| compound | symmetry | system | theory | remark | surface energy per unit area [J/m2] |
|---|---|---|---|---|---|
| hexagonal NiSe | P63/mmc | (10-10) surface, 6.3 Å film | DFT-PBEsol | - | 0.58 |
| SnInPt | #59 | (010) face, 4.5 Å film | DFT-PBEsol | - | 0.89 |
| body-centered cubic radium | - | (110) face, 17.9 Å film | r2SCAN+SOC | - | 0.28 |
| hafnia | #137 | (100) face, 5.4 Å film | optB88-vdW | doubtful: it includes the strain energy of another functional's geometry | 2.10 |
| CuPt-ordered Ga2AsSb | #160 | (11-20) face, 10.6 Å film | DFT (LDA) | doubtful: it includes the strain energy of another functional's geometry | 0.65 |
| SnGe | #194 | (11-20) face, 6.2 Å film | DFT-r2SCAN | doubtful: it includes the strain energy of another functional's geometry | 0.54 |
| L10 PdNi | #123 | (110) face, 7.5 Å film | DFT-r2SCAN | doubtful: it includes the strain energy of another functional's geometry | 1.91 |
| Zn4CdSe5 | #160 | (11-20) face, 6.1 Å film | DFT-PBE | doubtful: it includes the strain energy of another functional's geometry | 0.30 |